Simulation summary

Crystal	Space group	Case	Functional	Remark	Result
orthorhombic MnFePtPd	Cmmm	-	DFT-PBEsol	-	distance from Mn to its farthest first-shell neighbor 2.725 angstrom
monoclinic Fe3CoMn3	Cm	biaxial ε_∥ = +1%, (100) plane	DFT-PBEsol	doubtful	distance from Mn to its farthest first-shell neighbor 2.459 angstrom; strain along the (100) plane normal -0.958 %
orthorhombic NiMn	Amm2	-	DFT-PBEsol	-	distance from Mn to its farthest first-shell neighbor 2.508 angstrom
orthorhombic Mn3Fe2RuAs3	Amm2	+1.6% [100] uniaxial strain	DFT-PBE	doubtful	distance from Mn to its farthest first-shell neighbor 2.888 angstrom
monoclinic Mn2AlSb	P2_1	biaxial ε_∥ = -0.8%, (100) plane	DFT-PBE	-	distance from Mn to its farthest first-shell neighbor 3.096 angstrom; strain along the (100) plane normal 0.649 %
orthorhombic Mn2CoNi	Pmmm	biaxial ε_∥ = +2%, (001) plane	DFT-PBEsol	doubtful	distance from Mn to its farthest first-shell neighbor 2.513 angstrom
Mn2Ni4ZnGe	C2/m	-2.4% uniaxial strain along [001]	DFT-PBEsol	-	distance from Mn to its farthest first-shell neighbor 2.617 angstrom; average lateral strain 0.981 %
Mn2FeO3	P2/m	-2.25% biaxial strain in the (001) plane	DFT-PBE	-	distance from Mn to its farthest first-shell neighbor 2.197 angstrom; strain along the (001) plane normal 2.129 %
orthorhombic MnFeNi	Imm2	biaxial ε_∥ = -2.4%, (001) plane	DFT-PBEsol	doubtful	distance from Mn to its farthest first-shell neighbor 2.551 angstrom; strain along the (001) plane normal 1.731 %
β-Mn2V2O7	C2/m	+1.5% uniaxial strain along [100]	DFT-r2SCAN	-	distance from Mn to its farthest first-shell neighbor 2.220 angstrom; average lateral strain -0.478 %
orthorhombic V3Mn3Sn2	Amm2	-	DFT-PBEsol	-	distance from Mn to its farthest first-shell neighbor 2.795 angstrom
monoclinic MnFeAlAs	P2_1	+2% [100] uniaxial strain	DFT-PBEsol	-	distance from Mn to its farthest first-shell neighbor 2.999 angstrom; average lateral strain -0.467 %
orthorhombic MnFe2Co	Pmmm	-1.5% [100] uniaxial strain	DFT-PBE	-	distance from Mn to its farthest first-shell neighbor 2.453 angstrom; average lateral strain 0.554 %
TaMnFe	Amm2	-2% uniaxial strain along [100]	DFT-PBEsol	-	distance from Mn to its farthest first-shell neighbor 2.452 angstrom; average lateral strain 0.596 %
orthorhombic Mn3Fe3Ga2	Amm2	biaxial ε_∥ = +1.5%, (010) plane	DFT-PBEsol	-	distance from Mn to its farthest first-shell neighbor 2.690 angstrom; strain along the (010) plane normal -1.213 %
FeB-type MnB	Pnma	biaxial ε_∥ = +3%, (001) plane	DFT-PBEsol	-	distance from Mn to its farthest first-shell neighbor 2.206 angstrom; strain along the (001) plane normal -1.642 %